Calculated properties

Calculations on Mn3S4 (space group Fd-3m) (+1.2% equibiaxial strain in (111)) with MACE-MPA-0 (machine-learned potential) yield an E(ε) − E(0) of 1.185 meV atom⁻¹ and an average in-plane stress (tensile positive) of 0.878 GPa.
With PBEsol, we obtain for orthorhombic CaCl2 (space group Pnnm) (remark: without LO-TO splitting) an ω_max(Γ) of 246 cm^-1.
Calculations on CuAlO2 (space group R3m) with PBE yield an E_f of -1.6 eV per atom.
Calculations on Pt2CoNi2Al5 (space group C2/m) ([010] axis strained uniaxially by -0.8%) with PBEsol yield a volume of 13 A^3/atom.
Calculations on Ag2In (space group Pmm2) (+2.4% equibiaxial strain in (100)) with PBE yield a near-Fermi-level density of states (DOS, window half-width ≈ 0.4 eV) of 0.302 states/eV per atom and an average in-plane stress (tensile positive) of 1.962 GPa.
With BLYP, we obtain for ordered Ga0.4Al0.6Sb (space group R3m) a volume of 32 A^3/atom.
With r2SCAN+D3(BJ), we obtain for ordered Hf0.5Zr0.5S2 (space group C2/m) (C2/m configuration, 67% heteroatomic pairs) a mass density of 4.909 g cm⁻³ and an avg. NN distance rNN of 2.539 Å.
With PBEsol, we obtain for Na2YTe2F (space group Cmmm) an a of 8.283 Å, a b-axis length of 9.046 Å, a unit-cell edge length c of 4.459 Å, a mass density of 4.066 g cm⁻³ and an avg. NN distance rNN of 2.705 Å.